AuScO₂ (space group R3̄m)
functional: r²SCAN
reciprocal of the direction-averaged inverse hole effective mass: 0.436 m₀

Al₄SbAs₃ (space group P4̄3m), under uniaxial strain of +1.5% in the [001] direction
functional: GGA-PBE
reciprocal of the direction-averaged inverse hole effective mass: 0.186 m₀
strain energy per atom: 1.186 meV/atom
applied uniaxial stress (σ > 0 for tension): 1.041 GPa

Sb2WO6 (space group Aea2)
functional: r²SCAN
reciprocal of the direction-averaged inverse hole effective mass: 1.860 m₀

K₂TaNbO₆ (space group P4/mmm)
functional: GGA-PBEsol
remark: doubtful
reciprocal of the direction-averaged inverse hole effective mass: 1.448 m₀

Zn5SSe4 (space group R3m), -0.5% biaxial strain in the (0001) plane
functional: GGA-PBEsol
reciprocal of the direction-averaged inverse hole effective mass: 0.252 m₀
strain energy per atom: 0.702 meV/atom

NaAgClI (space group P4/mmm)
functional: revPBE
reciprocal of the direction-averaged inverse hole effective mass: 0.432 m₀

In6P5As (space group Pmm2)
functional: DFT-LDA
reciprocal of the direction-averaged inverse hole effective mass: 0.071 m₀

InGa₂Al₂As₅ (space group Cm), under uniaxial strain of +1% in the [010] direction
functional: GGA-PBEsol
reciprocal of the direction-averaged inverse hole effective mass: 0.096 m₀
strain energy per atom: 0.729 meV/atom
applied uniaxial stress (σ > 0 for tension): 0.955 GPa